[r2SCAN] Co3RhGa4 (Pmmm): field gradient Vzz (Rh) = 0.67 ×10²¹ V/m², field gradient's asymmetry (Rh) = 0.97